Simulation summary

formula; space group; system; method; remark; result; measured
PdCoOS; R3m; -; GGA-PBE; -; average volume per atom 13.3 Å³/atom; -
NiAs-type chromium(II) telluride; P63/mmc, #194; -; GGA-PBEsol; without LO-TO splitting; highest Γ-point phonon frequency 229 cm⁻¹; -
ordered ZnSe0.5Te0.5; P3m1, #156; -; HSE06@PBE; -; calculated minimum vertical band gap 1.230 eV; ZnSe0.5Te0.5 (alloy, F-43m): band gap 2.12 eV
ordered Ga0.75Al0.25As; P-4m2, #115; (001) biaxial strain, ε∥ = +2%, ε⊥ = 0; r2SCAN+D3(BJ); without LO-TO splitting; highest Γ-point phonon frequency 372 cm⁻¹; -